{"compound": "TaNbSe3", "space_group": "P21/m", "system": "+3% uniaxial strain along [010]", "method": "RPBE", "N(E) within ~0.2 eV of EF [states/eV per atom]": 0.433}
{"compound": "iron(III) tantalate (FeTaO4)", "space_group": "C2/m", "method": "r2SCAN meta-GGA", "cell volume per atom [Å³ per atom]": 12.8}
{"compound": "Ru3Co", "space_group": "Pmm2", "method": "rSCAN", "remark": "doubtful: it includes the strain energy of another functional's geometry", "ΔHf [eV/atom]": 0.13}
{"compound": "Sn3GeSi2N8", "space_group": "Pm", "system": "+2.4% biaxial strain in the (001) plane", "method": "DFT (PBEsol)", "length of lattice vector a [Å]": 8.431, "b-axis length [Å]": 3.253, "cell length c [Å]": 8.200, "theoretical density [g/cm3]": 5.122, "average nearest-neighbor distance [Å]": 1.854, "shortest Sn–neighbor distance in the first coordination shell [Å]": 2.001}
{"compound": "silicon carbide (SiC)", "space_group": "Imm2", "method": "GFN1-xTB (tight binding)", "lowest ω_opt(Γ) (< 0 if imaginary) [1/cm]": 294.1}
{"compound": "SmCo2Al3", "space_group": "P6/mmm", "system": "+1.5% biaxial strain in the (0001) plane", "method": "WC", "total magnetic moment per atom [μB per atom]": 1.02}
{"compound": "LiOsPb2O6", "space_group": "Fm-3m", "method": "DFT (PBE)", "N(E) within ~0.2 eV of EF [states/eV per atom]": 0.330}
{"compound": "NbSSe", "system": "nanosheet, +0.5% biaxial strain in its plane", "method": "DFT (PBEsol)", "N(E) within ~0.2 eV of EF [states/eV per atom]": 0.898, "strain energy [meV atom⁻¹]": 0.562, "average in-plane stress σ2D (+ tensile, − compressive) [N/m]": 0.683}